Q: What does HSE06 (partly with r2SCAN force constants) + T-matrix and Boltzmann transport give for In on C's site in 3C-SiC (F-43m) (charge +2, 3 unpaired electrons, no free-carrier scattering) (remark: the same calculation in r2SCAN missed its lab check on dopants that give free carriers; the defect's scattering is probably a little low; leaves out scattering by the defect's spin or reorientation; may not be converged in the phonon mesh; rough, as it's largely extrapolated to long waves; from a small supercell, whose images affect the defect strongly)?
A: The lattice part of the thermal conductivity at 300 K with 1 × 10²¹ defects per cm³ is 51.7 W/(m·K).